Hg2Zn4S3Se3 [P3m1], -2% uniaxial strain along [0001] by hybrid DFT (HSE06) -> mean transverse strain 0.572 %
CaF6Mn [R-3, rhombohedral], uniaxial strain ε = -3% along [0001] by hybrid DFT (HSE06) -> mean transverse strain 1.482 %
CSi [P-6m2, hexagonal], uniaxial strain ε = +0.5% along [11-20] by r2SCAN+rVV10 -> mean transverse strain -0.097 %
CoNi5 [P4/mmm, tetragonal], uniaxial strain ε = -1.6% along [110] by DFT (r2SCAN) -> mean transverse strain 0.634 %